Simulation summary

2M-tungsten disulfide (C2/m)
functional: r2SCAN+rVV10
formation energy from the elements: -0.74 eV per atom
lab value: WS2 (P63/mmc): formation enthalpy = -62 kcal/mol (298 K)

InBa (Pm-3m)
functional: PBE
formation energy from the elements: -0.41 eV per atom

BeScON (P3m1)
functional: r2SCAN
formation energy from the elements: -2.38 eV per atom

CaC2-type lutetium dicarbide (I4/mmm)
functional: r2SCANh
formation energy from the elements: -0.29 eV per atom
lab value: formation enthalpy = -0.404 eV/atom (298 K)

Sb2O3 (Fd-3m)
functional: r2SCAN
formation energy from the elements: -1.41 eV per atom
lab value: formation enthalpy = -686.2 kJ/mol (cubic, 298 K)

CuYGe2 (Cmcm)
functional: r2SCAN
formation energy from the elements: -0.56 eV per atom

TlK3F4 (I4/mmm)
functional: HSE06
formation energy from the elements: -2.51 eV per atom

CdAu2Ti (Fm-3m)
functional: r2SCAN
formation energy from the elements: -0.33 eV per atom

LiWO3(OH)·H2O (Pc)
functional: r2SCAN+rVV10
formation energy from the elements: -1.76 eV per atom

vanadium arsenide (P63/mmc)
functional: r2SCAN+rVV10
formation energy from the elements: -0.67 eV per atom

CsLuO2 (P63/mmc)
functional: r2SCAN
formation energy from the elements: -2.86 eV per atom

RhScP (P-62m)
functional: r2SCAN
formation energy from the elements: -1.39 eV per atom

Be2RbF5 (P321)
functional: r2SCAN+rVV10
formation energy from the elements: -3.46 eV per atom

RaRuCl6 (R-3m)
functional: r2SCAN+rVV10
formation energy from the elements: -1.61 eV per atom

CuScOSe (P4/nmm)
functional: LDA
formation energy from the elements: -2.00 eV per atom

Be2Zr (P6/mmm)
functional: r2SCAN+rVV10
formation energy from the elements: -0.18 eV per atom